According to rev-vdW-DF2, CH₃NH₂_ads on cobalt (0001) has a shortest interfacial N–Co bond, adsorbate N to surface Co of 2.09 Å, a C-H bond length of the adsorbed species of 1.10 Å, a C-N bond length of the adsorbed species of 1.48 Å and a N-H bond length of the adsorbed species of 1.03 Å.